Calculated properties

Crystal  Symmetry  System  Method  Formation energy [eV]
tetragonal NbCuO4  I4_1md, tetragonal  V_O⁰, O-rich growth conditions  r²SCAN  0.35